Computed values

Formula, Symmetry, System, Theory, Remark, Result
"Hf₀.₅Zr₀.₅O₂ with the monoclinic P21/c structure, Zn acceptors on 6.25% of the cation sublattice, O-site vacancies (3.12%) providing charge compensation", -, "stress-free, one quasi-random Hf15Zr15Zn2O62 cell", PBEsol, -, "mean strain-clamped static permittivity, electronic plus ionic 18.9; minimum principal static dielectric constant (clamped, constant strain) 16.0; intermediate principal component of the static permittivity tensor (clamped) 19.8; maximum principal value of the clamped static dielectric tensor (constant strain) 20.9"
Ti2N, P42/mnm, "Cu migration by the vacancy mechanism, on Ti's site, paired with a vacancy of Ti", optB86b-vdW on r²SCAN geometries, the same calculation in r2SCAN missed its lab check, E_a for diffusion at constant c_v 1.81 eV